First-principles data

PBEsol run on hafnium zirconium titanium germanide Hf₃ZrTi₄Ge₄ in Amm2 finished: density of states N(E) averaged over approximately E_F ± 0.4 eV = 0.869 states/eV per atom, ΔE_mix vs. I4/mmm HfTiGe and I4/mmm ZrTiGe = 0.410 meV per atom
r²SCAN-L run on B2 PdAl in Pm-3m (remark: doubtful) finished: density of states N(E) averaged over approximately E_F ± 0.4 eV = 0.338 states/eV per atom
HISS run on Nb₁₂Pd₃In intermetallic in Pmmm finished: density of states N(E) averaged over approximately E_F ± 0.4 eV = 0.796 states/eV per atom
MS1 run on yttrium gold silicide YAuSi in P6̄m2, neutral gold-site vacancy, 36-atom cell finished: density of states N(E) averaged over approximately E_F ± 0.4 eV = 0.527 states/eV per atom
HSE06 run on SrPtGa₃ intermetallic in C2/c finished: density of states N(E) averaged over approximately E_F ± 0.4 eV = 0.271 states/eV per atom
r²SCAN+SOC run on SrZnGa₃ intermetallic in Fmm2 finished: density of states N(E) averaged over approximately E_F ± 0.4 eV = 0.303 states/eV per atom
PBEsol run on Ru₃CoRh₂Al₆ intermetallic in Cmmm finished: density of states N(E) averaged over approximately E_F ± 0.4 eV = 0.489 states/eV per atom
HSE06 run on Mg3Pt12Ag in P4/mmm finished: density of states N(E) averaged over approximately E_F ± 0.4 eV = 0.619 states/eV per atom